Computed values

CdMnSe2 (R3m) was studied in LDA (remark: not the ground state), where its largest spin moment on one atom equals 4.697 μB.
ZrW2AlC2 (P63/mmc) was studied in SevenNet-l3i5 (machine-learned potential), where its energy of formation equals -0.3 eV/atom.
monoclinic NbTe2 (-0.5% biaxial strain parallel to (100)) was studied in PET-OMat-S (machine-learned potential), where its energy relative to the unstrained cell equals 0.270 meV/atom and its mean in-plane stress, positive in tension equals -0.320 GPa.
Li2SnI4 (P1) (P1 chemical order, 62% hetero-pairs) was studied in PET-OMAD-S+D3(BJ) (machine-learned potential), where its energy of formation equals -1.2 eV/atom.
CaTiBr5 (C2/c) was studied in N12, where its energy of formation equals -1.4 eV/atom.
Within MACE-MPA-0 (machine-learned potential), ZrNiGe4 (P4/mmm) (+1% biaxial strain parallel to (001)) (remark: doubtful: it relaxed to a cell whose proportions differ from the given one's by over 8%) is found to have a volume of 19 Å³/atom.
CsAg2TlSe2 (P-3m1) was studied in PBEsol, where its volume equals 28 Å³/atom.
Within MACE-MPA-0 (machine-learned potential), FeCuC5N6O (I4mm) ((110) in-plane biaxial strain of +1.6%, no out-of-plane cell relaxation) is found to have an energy relative to the unstrained cell of 2.109 meV/atom and a mean in-plane stress, positive in tension of 0.992 GPa.
MoClI3 (P63mc) was studied in r²SCAN+D3(BJ), where its volume equals 41 Å³/atom.
Within r²SCAN+rVV10, Hf2ZrGeO8 (Cmmm) (remark: doubtful: it includes the strain energy of another functional's geometry) is found to have an energy of formation of -3.3 eV/atom.
MgZrPdAg (F-43m) (on the lattice of MgZrPdZn) was studied in vdW-DF-cx, where its density of states within about 0.2 eV of the Fermi level equals 0.759 states/eV per atom and its mean Fermi velocity equals 4.027 10⁵ m/s.
ZnGaAlO4 (I-4) was studied in r2SCAN, where its energy of formation equals -2.3 eV/atom.
Within PBEsol, Sr2TiRuO6 (Fm-3m) is found to have an elastic constant C44 of 88.75 GPa, a largest spin moment on one atom of 1.116 μB, a Poisson's ratio (Hill average) of 0.274, a longitudinal speed of sound in a polycrystal of 7.419 km/s, a transverse speed of sound in a polycrystal of 4.139 km/s and an elastic Debye temperature of 602.3 K.
Within EAM (force field), CoPtFe6 (P-6m2) (remark: not the ground state) is found to have a shear modulus (Hill average) of 28.95 GPa, a Young's modulus (Hill average) of 81.52 GPa, an elastic constant C11 of 180.1 GPa, an elastic constant C12 of 160.1 GPa, an elastic constant C13 of 91.95 GPa and an elastic constant C33 of 283.2 GPa.
Mg2AuAlTe4 (I-42m) was studied in PBEsol, where its elastic constant C13 equals 38.55 GPa, its elastic constant C33 equals 57.92 GPa, its elastic constant C44 equals 17.83 GPa, its Poisson's ratio (Hill average) equals 0.356, its longitudinal speed of sound in a polycrystal equals 3.521 km/s and its transverse speed of sound in a polycrystal equals 1.664 km/s.
Within HSE06, Mn4Co5 (I4/mmm) (+3.6% axial strain in the [100] direction) is found to have a net moment of 2.6 μB/atom.